Simulation summary

formula & symmetry & system & theory & remark & result \\
\hline
gas-phase oxidative addition of HF to RhH(CO)$_3$ to form RhH$_2$F(CO)$_3$ & - & - & transition-state theory with Eckart tunneling on PW6B95-D3(BJ)//ωB97X-D3(BJ) & the same calculation in ωB97M-V missed its lab check on rates; may be far slower at low pressure & log10 of the rate constant in cm³ molecule⁻¹ s⁻¹ (100 °C, high-pressure limit) -33.1; log10 of the rate constant in cm³ molecule⁻¹ s⁻¹ (200 °C, high-pressure limit) -28.9; log10 of the rate constant in cm³ molecule⁻¹ s⁻¹ (300 °C, high-pressure limit) -26.1; log10 of the rate constant in cm³ molecule⁻¹ s⁻¹ (400 °C, high-pressure limit) -24.2 \\
vanadium trialuminide (Al$_3$V) & No. 139 & vacancy–oxygen complex (v$_{Al}$–O$_{i}$), Al(2b) vacancy in the D0₂₂ phase & RPBE & it's magnetic in only some functionals & local magnetic moment of the O defect atom along the cell's 0.00 μB \\
α-cristobalite SiO$_2$(101) with 4.9 Q³ silanols/nm² & - & surface O atom (bonded to Si, and to W of the adsorbate; 0.4 Å below the adsorbate-free surface's top heavy atom) beside the adsorbed product of the step O-WCl3(OH)* + H2O → O-WCl2(OH)2* + HCl (earlier: WCl5 binds at O-H and loses Cl as HCl, then H2O replaces the grafted group's Cl with OH, releasing HCl), surface coverage 0.61 nm⁻² & r²SCAN+rVV10 & the product may have lower forms & bond length O-Si 1.63 Å; bond length O-W (to the adsorbate) 1.87 Å \\
Al3 Pd2 & No. 164 & isolated 1.05 nm thick (11$\bar{2}$0) slab, conduction along [1$\bar{1}$00] at 300 K, 5 atomic planes thick & PBEsol on rescaled r²SCAN geometries & not checked against measurements & ballistic conductance per width 6.88 G₀/nm; ballistic conductance per cross-sectional area 0.507 ×10¹⁵ S/m²; ratio to the bulk's ballistic conductance per area 0.889; ratio to the bulk's conductivity (at the same constant relaxation time) 0.543 \\
amorphous Ga2O3 & - & O atom (neighbours Ga at 1.84 Å (which has 4 O), Ga at 1.84 Å (4 O), Ga at 1.90 Å (4 O)), defect-free, quenched sample 6, rearranged to a lower form, 1 eV broadening, energy scale calibrated to ZnO's measured peak & LAK with a full core hole on r²SCAN geometries & not checked against measurements; a learned potential made the glass & peak cross-section of the O K-edge absorption (the only peak) 1.36 Mb \\
(2×2)-O_hcp/Ru(0001) at θ_O = 0.25 & - & intact adsorbed WOCl4, surface coverage 0.99 nm⁻² & r²SCAN on r²SCAN+rVV10 geometries & at best metastable, as a reacted form is lower & work function with the adsorbate 5.86 eV \\
hexagonal lanthanum(III) oxide & No. 164 & yttrium–hafnium complex (Y$_{La}$–Hf$_{La}$), most stable geometry for each charge state & r2SCAN & not checked against measurements & relaxation volume (charge +1, Fermi level at the valence band top) -9.9 Å³; relaxation volume (charge +1, Fermi level at the conduction band bottom) -9.6 Å³; slope of the formation energy with tensile biaxial strain in the (001) plane (charge +1, Fermi level at the valence band top) 240 meV/%; slope of the formation energy with tensile strain under uniaxial stress along [100] (charge +1, Fermi level at the valence band top, minimum over orientations) 41 meV/%; slope of the formation energy with tensile strain under uniaxial stress along [100] (charge +1, Fermi level at the valence band top, maximum over orientations) 51 meV/% \\
monoclinic HfO2 & P21/c & C on O's site next to In on Hf's site, charge 0, spin 1/2, on the O site with 3 Hf at a mean 2.08 Å, about C1 symmetry, nucleus: Hf with 7 O at 2.04 to 2.26 Å, 3.02 Å from the atom with the most spin & HSE06 & - & net spin on the atom (in its Voronoi cell) 0.010 electrons; net s spin on the atom (in its PAW sphere) 0.001 electrons; net p spin on the atom (in its PAW sphere) 0.001 electrons; net d spin on the atom (in its PAW sphere) 0.009 electrons \\
HF$_2$⁻-induced splitting of the Si–Si linkage in Si(SiH$_3$)$_2$F-SiH$_3$ (a molecular model of silicon) in water with NH$_4$⁺ present & - & associative mechanism, 3 additional explicit waters, preformed etchant complex at 1 mol/L & PBE0-D3(BJ)/SMD//B3LYP-D4 & this method missed its lab check & Gibbs energy barrier at 25 °C (largest rise from the reactants or any minimum reached first) 94.1 kJ/mol; log10 of the Eyring rate per bond in s⁻¹ (25 °C, 1 mol/L of preassociated etchant) -3.7 \\
a (110) superlattice of perovskite BaTiO3 and BaSnO3 & - & 3 and 1 cation planes in turn, stress-free & HSE06 on r²SCAN+rVV10 geometries & not checked against measurements & energy relative to 0.75 perovskite BaTiO3 + 0.25 perovskite BaSnO3 0.8 meV per formula unit \\
dissociation of adsorbed CH$_3$CH(CH$_3$)NCHCHNC(CH$_2$)CH$_3$ into adsorbed CH$_3$CH(CH$_3$)NCH and CH$_3$C(CH$_2$)NCH on Ni/Si-terminated NiSi(010) (lattice parameters b < a < c) & - & - & rev-vdW-DF2 & the saddle has no imaginary mode on a rigid slab & C-C distance in the transition state (breaking bond) 2.62 Å; net Bader charge on the adsorbate in the transition state -2.53 e; zero-point correction to the forward barrier -0.13 eV \\
In-Ga-O in the amorphous phase (In:Ga at. ratio 2:1) & - & In atom (bonded to 7 O at 2.10 to 2.52 Å), defect-free, melt-quenched sample 4 & r²SCAN with semicore states & such values missed their lab check, which had only other elements; a learned potential made the glass & quadrupole coupling C_Q of ¹¹⁵In -244 MHz \\
amorphous multicomponent oxide with In, Ga and Zn cations in a mole ratio of 4:1:1 & - & O atom (bonded to 3 In; 2.54 Å from the defect) at an O vacancy with one H 2.5 Å away (charge -1; as H on metal; the missing O was bonded to 4 In; the metals nearest to the vacant site are In at 1.9 Å, In at 2.0 Å, In at 2.0 Å, In at 2.4 Å and In at 3.7 Å) & r2SCAN & not checked against measurements; a learned potential made the glass; the structure isn't a minimum in HSE06; it may ionize in a larger cell; metals trap two of the electrons, and in HSE06 such forms are almost never as stable as charge +1; includes a lasting rearrangement of the glass; without the cell's charged background, about 0.2 eV higher per unit of positive charge; with the core hole its sign may differ & initial-state O 1s binding-energy shift (relative to its element's mean in the defect-free film) -0.19 eV; initial-state O 1s binding-energy shift (relative to the same atom without the defect) 0.27 eV \\
H/Ge(110) at a coverage of one H on every top-layer Ge atom & - & etch step (*Ge)(*GeH)2GeBr + HF(g) → (*Ge)(*GeH)GeBrF + *GeH2 (HF breaking the Ge-Ge chain bond), simulation cell of 1.36 nm² & r²SCAN+rVV10 & this method missed its lab check on barriers & activation barrier (from the adsorbed state) 2.43 eV; transition-state energy (relative to the separated reactants) 2.14 eV; reverse barrier 1.14 eV \\
reaction Co(CH3CH(CH2)CH3)(tmeda)Cl* → Co(tmeda)Cl* + CH3CH(CH2)CH3* on Al/Co-terminated CoAl(110) & - & tmeda: tetramethylethylenediamine & optB88-vdW//rev-vdW-DF2 & the same calculation in rev-vdW-DF2 missed its lab check; a bond is so stretched that an adsorbate may be little more than its pieces; no saddle was found on the path; further bonds break past the saddle & energy of the proposed path's top above the adsorbed reactant 0.15 eV \\
IGZO (InGaZnO$_4$) & No. 10 & nitrogen at an interstitial site, Ga and Zn ordered in rows, charge 0, spin 1/2, about Cs symmetry, nucleus: In with 6 O at 2.11 to 2.26 Å, 2.93 Å from the atom with the most spin, mean of 2 alike & PBEsol on HSE06 geometries & - & quadrupole coupling eQVzz/h of ¹¹⁵In 184 MHz; net spin on the atom (in its Voronoi cell) 0.012 electrons \\
carbon (C) & No. 227 & magnesium at a substitutional site, μ$_{tot}$(q = +1) = 3 μB, μ$_{tot}$(q = 0) = 2 μB & HSE06 & - & transition level above valence band (+1/0) 1.32 eV; transition level below conduction band (+1/0) 3.98 eV \\
clean GaN(10$\bar{1}$0) slab & - & C atom (bonded to O and 2 C) of intact adsorbed acetylacetone (enol), surface coverage 1.01 nm⁻² & r²SCAN ΔSCF on r²SCAN+rVV10 geometries & not checked against measurements; at best metastable, as a reacted form is lower; less sure, as electrons probably drifted into a level that the hole pulls down & core-level C 1s binding-energy shift (relative to C bonded to O and 2 C in gaseous Hacac, 1.25, 1.43 and 1.50 Å from its heavy neighbours) -0.99 eV; final-state (screening) part of the C 1s shift (relative to C bonded to O and 2 C in gaseous Hacac, 1.25, 1.43 and 1.50 Å from its heavy neighbours) -2.00 eV \\
amorphous multicomponent oxide with In, Ga and Zn cations in a mole ratio of 1:1:4 & - & Zn atom (bonded to 4 O; 3.74 Å from the defect) at interstitial H (charge -1; as a hydroxyl; nearest metals Zn at 2.3 Å, Zn at 2.7 Å, Zn at 2.7 Å, Ga at 2.8 Å and In at 2.8 Å) & r2SCAN & such values missed their lab check; a learned potential made the glass; metals trap two of the electrons, and in HSE06 such forms are almost never as stable as charge +1; includes a lasting rearrangement of the glass & quadrupole coupling C_Q of ⁶⁷Zn -13.2 MHz; field-gradient asymmetry η 0.63 \\
zirconium orthosilicate (ZrSiO$_4$) & No. 141 & vacancy on the silicon sublattice, charge 0, spin 1, about C1 symmetry, nucleus: Zr with 8 O at 1.97 to 2.37 Å, 4.27 Å from the atom with the most spin & PBEsol on HSE06 geometries & a lower, rearranged state exists; the state is in doubt; the isotropic part lacks core polarization & axial ⁹¹Zr hyperfine coupling b (A∥ = a + 2b) -0.91 MHz \\
hafnium diboride (HfB$_2$) & No. 191 & substitutional tin on the boron site, rich limits from the elemental reference phases or the onset of spontaneous vacancy formation, neglecting secondary compound phases & optB86b-vdW on r²SCAN geometries & not checked against measurements; may not be converged with the cell's size & solution energy (Hf-rich, Sn from bulk Sn) 6.37 eV; solution energy (B-rich, Sn from bulk Sn) 7.93 eV \\
post-reaction complex of the gas-phase protolysis Ta(CH$_3$O)$_4$(OH) + H$_2$O → Ta(CH$_3$O)$_3$(OH)$_2$ + CH$_3$OH & - & 2S+1 = 1 & PBE0-D3(BJ)//ωB97X-D3(BJ) & not checked against measurements & enthalpy at 298 K relative to the separated reactants -38.2 kJ/mol \\
H_i near the a-Al$_2$O$_3$/a-Si$_3$N$_4$ interface & - & amorphous Si$_3$N$_4$ layer, 2.3 Å away from interface 2, bonded to 1 nitrogen when the charge is +1 and to 1 silicon when it is -1, Fermi level at the top of the valence band of amorphous Si$_3$N$_4$, with respect to H$_2$ molecules & r2SCAN & one site in one model; not checked against measurements & formation energy (charge +1) -1.48 eV; formation energy (charge -1) 2.01 eV \\
adsorbate-free rutile-type TiO$_2$(110) & - & ordered monolayer of the carboxylic acid C9H18O2 (R-COOH → RCOO* + H*, R = octyl, H* on a surface anion), 5.23 molecules/nm², 2 per cell & rev-vdW-DF2 & this kind of calculation missed its lab check; sensitive to the slab's thickness; such changes were mostly too negative; not every molecule is bonded to the surface; protons moved, so the layer isn't quite the equation's product & change in work function on coating (the step in the vacuum level, with no band bending) -2.00 eV \\
Mg1 Se4 Zn3 & No. 215 & substitutional sodium on the magnesium site, alloy with an ordered atomic arrangement & r2SCAN & - & distance from the Na atom to its nearest neighbour, Se (charge 0) 2.67 Å; displacement of the Na atom from the lattice site (charge 0) 0.17 Å \\
gaseous CrO2Et2 & - & name: diethyldioxochromium & G0W0@ωB97X-D3(BJ)//ωB97X-D3(BJ) & not checked against measurements & binding energy of occupied level 13 (counted from the highest, with levels of like energy grouped) 14.8 eV; binding energy of occupied level 14 (counted from the highest, with levels of like energy grouped) 14.8 eV; binding energy of occupied level 15 (counted from the highest, with levels of like energy grouped) 15.9 eV; binding energy of occupied level 16 (counted from the highest, with levels of like energy grouped) 20.5 eV; binding energy of occupied level 17 (counted from the highest, with levels of like energy grouped) 24.3 eV; binding energy of occupied level 18 (counted from the highest, with levels of like energy grouped) 28.0 eV \\
BN in the cubic F-43m structure with 6.25% of the N atoms replaced by Ge (5.3×10²¹ cm⁻³) & - & periodic doping, neutral charge state, lattice vectors held at pristine r2SCAN values, -43m symmetry at the dopant, SOC off & LAK on r²SCAN geometries & not checked against measurements; another form is close in energy, and other methods may prefer it; its carriers are neither clearly free nor bound & shift of the conduction band edge on doping (aligned at the host's cores) 0.057 eV; spectral weight kept by the conduction band edge 93 %; share of the conduction band edge on Ge 7.7 %; spin splitting of the conduction band edge (minority minus majority) 0.067 eV \\
Ni2Al3 & P-3m1 & In migration by the vacancy mechanism, starting from In on Ni's site and a vacancy of Ni, whose lowest pair has In moved to Al's site & r2SCAN & not checked against measurements; an upper bound; activation energies built on it missed their lab check & migration barrier (within the (001) plane) 2.62 eV; upper bound on the migration barrier (in all three dimensions) 3.03 eV; top of the highest hop in which the guest moves (above the lowest guest-vacancy pair) 1.86 eV \\
In-Ga-O in the amorphous phase (In:Ga at. ratio 1:2) & - & O atom (bonded to 1 In and 2 Ga; 2.91 Å from the defect) at an O vacancy with one H 3.4 Å away (charge +1; as H on metal; the missing O was bonded to 1 In and 3 Ga; the metals nearest to the vacant site are Ga at 1.8 Å, Ga at 2.0 Å, Ga at 2.2 Å, In at 2.7 Å and Ga at 3.3 Å) & r2SCAN & not checked against measurements; a learned potential made the glass; without the cell's charged background, about 0.2 eV higher per unit of positive charge; with the core hole its sign may differ & initial-state O 1s binding-energy shift (relative to its element's mean in the defect-free film) 0.08 eV; initial-state O 1s binding-energy shift (relative to the same atom without the defect) 0.38 eV \\
w-aluminum nitride & - & substitutional hafnium on the aluminum site, μ$_{tot}$(q = +1) = 0 μB, μ$_{tot}$(q = 0) = 1 μB & HISS & this method missed its lab check & transition level above valence band (+1/0) 5.48 eV; transition level below conduction band (+1/0) 1.14 eV \\
tetragonal strontium titanium oxide & No. 140 & substitutional copper on the titanium site, μ$_{tot}$(q = +2) = 1 μB, μ$_{tot}$(q = +1) = 0 μB & r2SCAN & depends on the cell's size; may include a distortion of the host itself; such values missed their lab check & effective phonon energy (charge +2, along the +2/+1 configuration coordinate) 27 meV; relaxation energy (charge +1, from the geometry of charge +2) 0.92 eV; Huang Rhys factor (charge +1, from the geometry of charge +2) 23; effective phonon energy (charge +1, along the +2/+1 configuration coordinate) 31 meV; emission width at 0 K (electron capture at charge +2) 0.51 eV \\
HfZrO4 & Pc & Al on Zr's site next to Sc on Hf's site, polar orthorhombic phase, Hf and Zr in alternate (001) planes, charge -1, spin 1/2, about C1 symmetry, nucleus: O with 1 Al at 1.94 Å, 1 Sc at 2.41 Å and 1 Zr at 2.41 Å, with the most spin & HSE06 & this charge is never the stable one & net p spin on the atom (in its PAW sphere) 0.690 electrons \\